r²SCAN run on orthorhombic Mg5SSe4(010) surface (Immm, #71), 8.1 Å film finished: electron affinity = 2.95 eV
SG4 run on monoclinic Ba4SnPbBi5 (Pm, #6) finished: density of states within about 0.4 eV of the Fermi level = 0.506 states/eV per atom
r²SCAN+rVV10 run on orthorhombic ZrTi2GeO8 (Cmm2, #35) finished: formation energy = -3.05 eV per atom
HSE run on trigonal CsZnInCl6 (P312, #149) finished: volume = 32.4 Å³ per atom